First-principles data

Within DFT-r2SCAN, chalcopyrite CuAlS2 (I-42d) (+2% biaxial strain in the (110) plane, other dimensions held) is found to have a mean nearest-neighbour (NN) spacing of 2.295 Å, a distance from copper to the closest atom in its first coordination shell of 2.338 Å and a distance from copper to the furthest atom in its first coordination sphere of 2.349 Å.
Within vdW-DF, Pd7Al (I4/mmm, tetragonal) (constrained to the Ag7Al lattice) is found to have a computed band gap of 0.00 eV.
Within PET-OMat-S (machine-learned potential), YRuIn5 (P4/mmm) is found to have a mean atomic volume of 23.5 Å3/atom.
Within HSEsol, W5Rh (P4/mmm) is found to have a single-crystal elastic constant C33 of 426.5 GPa, a single-crystal elastic constant C44 of 135.2 GPa, a Hill-averaged Poisson ratio of 0.352, a polycrystalline longitudinal sound velocity of 5.064 km s⁻¹, a shear sound speed (polycrystalline) of 2.417 km s⁻¹ and an elastic Debye temperature θD of 326.2 K.
Within DFT-r2SCAN, La12Sn3Al (P4/mmm, tetragonal) is found to have an electronic density of states near the Fermi level (within about 0.4 eV) of 1.156 states/eV per atom.
α-cadmium indium selenide was studied in DFT-PBEsol, where its Hill-averaged shear modulus GH equals 16.33 GPa, its Young's modulus (Voigt–Reuss–Hill average) equals 41.98 GPa, its single-crystal elastic constant C11 equals 47.91 GPa, its single-crystal elastic constant C12 equals 31.91 GPa and its single-crystal elastic constant C13 equals 24.19 GPa.
In4AlN4As (R3m, rhombohedral) (+1.2% uniaxial deformation along [0001]) was studied in SG4, where its mean atomic volume equals 16.3 Å3/atom.
Hf2SnS5Se (P3m1) was studied in rev-vdW-DF2, where its mean atomic volume equals 22.8 Å3/atom.
oxygen difluoride (OF2) (Pnma, orthorhombic) (external pressure of 8 GPa) was studied in HSE06+D3(BJ), where its computed band gap equals 4.88 eV.
Mn5Fe2Co7 (P4/mmm, tetragonal) was studied in PET-OMat-S (machine-learned potential), where its single-crystal elastic constant C44 equals 116.8 GPa, its Hill-averaged Poisson ratio equals 0.263, its polycrystalline longitudinal sound velocity equals 5.921 km s⁻¹, its shear sound speed (polycrystalline) equals 3.360 km s⁻¹ and its elastic Debye temperature θD equals 491.1 K.
Within DFT-HSE06, Sn4TiSSe9 (P3m1, trigonal) (remark: doubtful: it includes the strain energy of another functional's geometry) is found to have a formation energy of -0.52 eV/atom.
Within DFT-r2SCAN, HfWMn4 (P-3m1, trigonal) is found to have a compression modulus of 266 GPa.
C8H5ClN4 (P-1, triclinic) (ε_biax = +0.5% in the (001) plane) was studied in HSE06+D3(BJ), where its computed band gap equals 3.96 eV.
Within DFT-HSE06, Zn2SnSiO6 (R3, rhombohedral) is found to have a computed smallest valence-to-conduction band gap at the same k-point of 4.094 eV, a Hill-averaged shear modulus GH of 112.2 GPa, a Young's modulus (Voigt–Reuss–Hill average) of 289.8 GPa, a single-crystal elastic constant C11 of 427.7 GPa, a single-crystal elastic constant C12 of 179.0 GPa and a single-crystal elastic constant C13 of 140.5 GPa.
Within DFT-HSE06, CuAg3Cd2Ge2S4Se4 (C2) is found to have a formation energy of -0.43 eV/atom.
Within PET-OMat-S (machine-learned potential), V2Ni5Pd5 (Pmmm, orthorhombic) is found to have a compression modulus of 181 GPa.
Within DFT (LDA), ZrZnInAl (Pmmm) is found to have a mean atomic volume of 17.4 Å3/atom.
La3Mg4Y (P4/mmm, tetragonal) was studied in SevenNet-l3i5 (machine-learned potential), where its mean atomic volume equals 30.3 Å3/atom.
Experimentally, CaSnS3 (orthorhombic, Pnma) has a band gap of 1.72 eV (film). Within HSE12+SOC, CaSnS3 (Cmcm, orthorhombic) is found to have a computed smallest valence-to-conduction band gap at the same k-point of 1.800 eV.
HfTi2Fe3Ir3Ga3 (Imm2, orthorhombic) was studied in HISS, where its computed smallest valence-to-conduction band gap at the same k-point equals 1.838 eV.
Co7Pt (Fm-3m) (+1% biaxial strain in the (001) plane) was studied in EAM (force field), where its strain energy per atom equals 0.848 meV per atom and its avg. in-plane stress (+ = tension) equals 1.137 GPa.
K2TaBr6 (Fm-3m, cubic) (constrained to the K2TaCl6 lattice) was studied in DFT (LDA), where its electronic density of states near the Fermi level (within about 0.2 eV) equals 0.487 states/eV per atom.
Within GLLB-SC, SnPtS2Se2 (Pm, monoclinic) (remark: doubtful) is found to have an electron effective mass m* of 0.53 m_e.
ScAg5 (C2/m, monoclinic) (ε_biax = +2% in the (010) plane) was studied in DFT-HSE06, where its computed band gap equals 0.00 eV.